With DFT (PBE), we obtain for an atomically thin sheet of Br1 Cl1 O2 V2 (+2.4% biaxial strain in its plane) a net moment of 0.7 μB per atom.